Calculated properties

formula; symmetry; case; method; density of states effective mass of holes m_dh from HSE06 neglecting spin-orbit interaction [m_e]
monoclinic Al2 Ge1 Mg1 Te3 Zn1; Pc; carriers: holes; HSE06 without spin-orbit coupling, at 300 K; 1.02
chalcopyrite copper gallium sulfide; -; carriers: holes; HSE06 without spin-orbit coupling, at 300 K; 0.84